| compound | space group | system | functional | largest persistent d-electron local moment in the paramagnet [Bohr magnetons] | largest instantaneous d-shell moment m$_{inst}$ [Bohr magnetons] | quasiparticle mass renormalisation |
|---|---|---|---|---|---|---|
| W$_2$AlNi | #25 | on the lattice of W2IrNi | PBEsol+DMFT | 0.149 | 1.046 | 1.194 |
| TiW2C2 | Immm | - | PBEsol+DMFT | 0.064 | 1.540 | 1.034 |